Simulation summary

crystal, symmetry, system, method, remark, result
hafnon (HfSiO4), -, "substitutional titanium on the hafnium site (Ti_Hf), charge -1, spin 1/2, about D2d symmetry, nucleus: Ti with 8 O at 2.12 to 2.27 Å, part of the defect and with the most spin", r2SCAN on HSE06 geometries, "transition-metal guests' couplings missed their lab check; much of the isotropic part may be the PAW potential's error; the orbital term is left out, and may be large; in a test radical the isotropic part was over 25% off the all-electron value", isotropic ⁴⁷Ti hyperfine coupling a 26.0 MHz
hydrogen interstitial (H_i) in amorphous Sn-Zn oxide with Sn:Zn = 2:1, -, mean value over the sites, HSE06 (relaxed in HSE06), "a learned potential made the glass; not checked against measurements; some of its traps are shallow in r2SCAN, and may ionise in a larger cell", energy as a hydroxyl beside two trapped electrons less that as a hydride (charge -1) -1.03 eV
Mg/Mo co-doped rocksalt GaN with 12.5% Mg and 4.17% Mo on the cation sites, -, "fully relaxed Ga40Mg6Mo2N48 supercell, one special quasi-random structure", DFT (LDA), the same calculation in r2SCAN+rVV10 missed its lab check, energy relative to the wurtzite phase 601.3 meV per formula unit
Si2 Zr1, "Cmcm, no. 63", "suspended (001)-oriented film, 0.55 nm in thickness,, 3 atomic layers thick, [1-10] transport direction, T = 300 K", DFT-r2SCAN, not checked against measurements, ballistic conductance per width (Fermi level shifted by -0.2 eV) 3.63 G₀/nm; ballistic conductance per width (Fermi level shifted by -0.1 eV) 3.63 G₀/nm; ballistic conductance per width (Fermi level shifted by +0.1 eV) 3.46 G₀/nm; ballistic conductance per width (Fermi level shifted by +0.2 eV) 3.08 G₀/nm
amorphous In-Ga-Zn-O (In:Ga:Zn = 5:1:6), -, "O atom (neighbours Zn at 1.89 Å (which has 4 O), Ga at 1.95 Å (5 O), In at 2.14 Å (5 O); 2.35 Å from the defect) at interstitial H (charge -1; as H on metal; nearest metals Zn at 1.6 Å, In at 2.0 Å, Zn at 2.4 Å, Zn at 2.6 Å and Zn at 3.2 Å)", LAK ΔSCF on r2SCAN geometries, "not checked against measurements; a learned potential made the glass; usually not the lowest form at this charge; includes a lasting rearrangement of the glass; without the cell's charged background, about 0.2 eV higher per unit of positive charge", core-level O 1s binding-energy shift (relative to its element's mean in the defect-free film) -0.68 eV
amorphous La2Si2O7, -, "one H2 molecule, at one cell's bottleneck, in a ring of 3 La, 2 Si and 5 O atoms, centred 1.97 Å from the nearest atom of the undisturbed glass, closest contact H to O 1.99 Å", rev-vdW-DF2 on r2SCAN+rVV10 geometries, not checked against measurements; a learned potential made the glass; bonds of the glass change; the barrier is only a lower bound for its path; a lower path may be missing, "barrier to permeation (highest point of the easiest path through the glass, relative to the free gas) 0.93 eV; barrier to diffusion (highest point of the easiest path through the glass, relative to the lowest site) 1.14 eV"
4H-SiC, P63mc, "Ge on Si's site next to a vacancy of C, on the hexagonal site of Si and the quasi-cubic site of C, net spin 0 μB at charge 0 and 1 μB at charge -1, in a metastable form at charge -1", HISS, such values missed their lab check, "relaxation energy (charge 0, from the geometry of charge -1) 0.62 eV; Huang Rhys factor (charge 0, from the geometry of charge -1) 16; effective phonon energy (charge 0, along the 0/-1 configuration coordinate) 34 meV; relaxation energy (charge -1, from the geometry of charge 0) 0.57 eV; Huang Rhys factor (charge -1, from the geometry of charge 0) 16; effective phonon energy (charge -1, along the 0/-1 configuration coordinate) 33 meV"
Al1 N1, -, "substitutional cobalt on the aluminum site (Co_Al), spin-3/2 defect with charge -1 in a roughly C_3v configuration", DD-PBE0 on HSE06 geometries, -, net spin on all the Al atoms 0.07 electrons; net spin on all the Co atoms 2.64 electrons; net spin on all the N atoms 0.29 electrons
the reaction C2H2* → CHC* + H* on Al/Cu-terminated η2-CuAl(001) (axes b < c < a), -, -, RPBE//rev-vdW-DF2, -, activation barrier from the adsorbed reactant 1.80 eV; energy of the transition state relative to the gas-phase reactant 0.22 eV
"Si0.5Ge0.5(100) with each dimer bearing OH at its Si end and H at its Ge end, on alternating sides from dimer to dimer along the row", -, "band of the Si-O stretch of OH bonded to Si (mixed with the bend of OH bonded to Si; motion of the slab's own bonds; the lower in wavenumber of 2 such; 2 modes per cell) at the reacting site before the step O-H* + Hf(NMe2)4 → O-Hf(NMe2)3* + HNMe2, A_cell = 1.2 nm²", DFT-PBEsol, not checked against measurements; one random arrangement of the alloy, "infrared intensity (per cell, field normal to the surface) 150 km/mol"
gas-phase ligand exchange AlH(CH3CH(CH3)O)(CH3) + SiH4 → AlH2(CH3CH(CH3)O) + SiH3CH3, -, -, ωB97X-D3(BJ), -, Al-C distance (reacting bond in the first reactant) 1.94 Å; Al-C Mayer bond order (reacting bond in the first reactant) 1.09; Hirshfeld charge on the Al in the first reactant 0.58 e; Si-H distance (reacting bond in the second reactant) 1.48 Å; Si-H Mayer bond order (reacting bond in the second reactant) 0.96; Hirshfeld charge on the Si in the second reactant 0.29 e
"vacancy-compensated Sr-doped Pca2₁ Hf0.5Zr0.5O2, Sr on 6.25% of cation sites and vacancies on 3.12% of O sites", -, "epitaxially strained to the (001) plane of the polar phase at -2% biaxial strain, in its own lowest-energy orientation, single Hf15Zr15Sr2O62 SQS", DFT-r2SCAN, not checked against measurements, shortest edge of the pseudocubic cell 4.957 Å; middle edge of the pseudocubic cell 5.184 Å; longest edge of the pseudocubic cell 5.314 Å
bare TiN(100), -, "Si atom (in H2ISi; bonded to 2 H and I, and to Ti of the surface) of the adsorbed product of the step SiH2I2 → SiH2I* + I*, coverage 0.86 per nm²", RPBE ΔSCF on r2SCAN+rVV10 geometries, "its lab check passed, but had no case like this; the program warned about the relaxation's electronic state; the product may have lower forms", "core-level Si 2p3/2 binding energy (from the Fermi level, calibrated to one measured line) 100.14 eV"
AlHCl2(ads) → AlCl2(ads) + H(ads) on Al-terminated D023-ZrAl3(110), -, -, RPBE//rev-vdW-DF2, -, activation barrier from the adsorbed reactant 0.28 eV; energy of the transition state relative to the gas-phase reactant -1.22 eV
Ruddlesden-Popper phase Ba5Hf4O13, -, "σ = 0, I4/mmm, ideal-RP-cell axes a ≤ b, monodomain, 0 K, clamped (fixed-strain) response", DFT-PBEsol, its symmetry isn't settled, static permittivity along a 42.8; static permittivity along b 42.8; static permittivity along c 29.0
uncovered β-Mo2N (001) surface, -, "ordered monolayer of the amine C18H39N (R-NH2 → RNH2*, R = octadecyl), 3.69 × 10¹⁴ molecules/cm², 2 per cell", rev-vdW-DF2, "not checked against measurements; r2SCAN+rVV10's magnetism here may be an artefact; the uncoated surface has a lower, rebuilt form", "reaction energy per molecule (from the uncoated surface and the gas, negative if favourable) -2.63 eV; reaction energy per area (from the uncoated surface and the gas, negative if favourable) -9.7 eV/nm²"
reactant complex of the gas-phase abstraction Ir(EtCp)(CO)2 + OH → Ir(cyclo[C(CH2CH2)CHCHCHCH])(CO)2 + H2O, -, spin multiplicity 2, PW6B95-D3(BJ)//ωB97X-D3(BJ), not checked against measurements, enthalpy at 298 K relative to the separated reactants -66.1 kJ/mol
a-In-Ga-O (cation ratio In:Ga = 2:1), -, "O atom (bonded to 3 In; 3.08 Å from the defect) at an O vacancy with one H 4.4 Å away (charge +1; as H on metal; the missing O was bonded to 1 In and 2 Ga; the metals nearest to the vacant site are Ga at 2.1 Å, Ga at 2.5 Å, In at 2.7 Å, In at 3.1 Å and Ga at 3.2 Å)", DFT-r2SCAN, "not checked against measurements; a learned potential made the glass; without the cell's charged background, about 0.2 eV higher per unit of positive charge; with the core hole its sign may differ", initial-state O 1s binding-energy shift (relative to its element's mean in the defect-free film) -0.29 eV; initial-state O 1s binding-energy shift (relative to the same atom without the defect) 0.09 eV
a-Ga-Zn-O (cation ratio Ga:Zn = 1:1), -, "Zn atom (with a share of the trapped electrons; neighbours O at 1.89, 1.93 and 2.18 Å; nearest metal Ga at 2.40 Å; 4.86 Å from the defect) at interstitial H (charge -1; as a hydroxyl; nearest metals Zn at 2.4 Å, Ga at 2.4 Å, Zn at 2.4 Å, Zn at 2.6 Å and Ga at 3.2 Å)", DFT-r2SCAN, such values missed their lab check; a learned potential made the glass; metals trap two of the electrons; includes a lasting rearrangement of the glass, quadrupole coupling C_Q of ⁶⁷Zn 27.7 MHz; field-gradient asymmetry η 0.35
a-In-Zn-O (cation ratio In:Zn = 1:3), -, "O atom (bonded to 4 Zn; 3.19 Å from the defect) at an O vacancy (charge +2; the missing O was bonded to 1 In and 3 Zn; nearest metals Zn at 2.2 Å, Zn at 2.4 Å, Zn at 2.4 Å, In at 2.6 Å and Zn at 3.1 Å)", DFT-r2SCAN, "not checked against measurements; a learned potential made the glass; without the cell's charged background, about 0.2 eV higher per unit of positive charge; with the core hole its sign may differ", initial-state O 1s binding-energy shift (relative to its element's mean in the defect-free film) -0.10 eV; initial-state O 1s binding-energy shift (relative to the same atom without the defect) 0.10 eV
C-type Y2O3, -, "substitutional zinc on the yttrium site (Zn_Y), charge +2, spin 3/2, on the Y site with 6 O at a mean 2.28 Å, about C3 symmetry, nucleus: O with 1 Zn at 1.94 Å and 3 Y at 2.30 to 2.36 Å, 2.91 Å from the atom with the most spin, mean of 3 alike", DFT-HSE06, "a lower, rearranged state exists; the ground state is unsure", isotropic ¹⁷O hyperfine coupling a -2.08 MHz; axial ¹⁷O hyperfine coupling b (A∥ = a + 2b) -2.50 MHz; quadrupole coupling eQVzz/h of ¹⁷O -3.29 MHz; field-gradient asymmetry η 0.40; net spin on the atom (in its Voronoi cell) 0.048 electrons; net s spin on the atom (in its PAW sphere) 0.001 electrons
"Ge-O bond breaking by acid hydrolysis (H3O⁺, aqueous) in the Ge(OH)3-OGe(OH)3 cluster model of GeO2", -, "1 M etchant, no further explicit water, associative path", PBE0-D3(BJ)/SMD//B3LYP-D4, this method missed its lab check; with so few waters the barrier may be far off, "Gibbs energy barrier at 25 °C (largest rise from the reactants or any minimum reached first) 66.3 kJ/mol; log10 of the Eyring rate per bond in s⁻¹ (25 °C, 1 mol/L of etchant) 1.2"
"OH/H-terminated Si(100)-(2×1) (one of each per dimer, all OH on the same side of the dimer row)", -, "N atom (bonded to 2 C and Al; one of 2 alike) of intact adsorbed Al(NMe2)3, 0.85 nm⁻² coverage", PBEsol ΔSCF on r2SCAN+rVV10 geometries, "not checked against measurements; the surface is metastable, as it has a lower form; at best metastable, as a reacted form is lower", core-level N 1s binding-energy shift (relative to N bonded to 2 C and Al in gaseous Al(NMe2)3) -1.74 eV
Te1 Zn1, -, "interstitial hydrogen atom (H_i), q = +1, C3v", PBEsol at r2SCAN's lattice, -, "bond length H-Te (at the defect, 64-site cell, one k-point) 1.709 Å"